Simulation summary

transition-state theory on rev-vdW-DF2//r2SCAN+rVV10 gives the reaction Ru(chd)(CO)3 → Ru(chd)(CO)2* + CO (Ru(chd)(CO)3 = tricarbonyl(1,3-cyclohexadiene)ruthenium) at a full inhibitor layer of bis(dimethylamino)dimethylsilane (bound by SiMe2(NMe2)2 + H* → SiC4H12N* + C2H7N; 2.1 per nm²) on OH-terminated amorphous SiO₂ (4.1 OH nm⁻²) (1.45 nm² cell, gas at 10 Pa) (remark: not checked against measurements; one patch of a glass that a learned potential made; the slab has a lower form; with estimated vibrations) a log10 of the rate constant of the reaction from the adsorbed state in s⁻¹ (250 °C) of -8.9.